Calculated properties

HISS gives fluorine incorporated in place of oxygen in a low-density amorphous InGaZnO₄ network (mass density 4.75 g/cm³) (at an O site originally bonded to Ga at 1.82 Å, In at 2.06 Å, In at 2.11 Å) (remark: a learned potential made the glass; not checked against measurements; one site in one model; the ion has left its site, so it's more like an interstitial near a neutral vacancy) an E_c − ε(+/-) of -0.42 eV.